Si2N2O (disilicon dinitride oxide) [Cmc21], Cr_i migration, path: the lowest for long-range travel along one line, charge +2 / r²SCAN (remark: a rival form or path lies close; the supercell may bias an open shell's anisotropy; it may have changed its form; not checked against measurements) / E_m at -2% biaxial (001) in-plane strain: 0.412 eV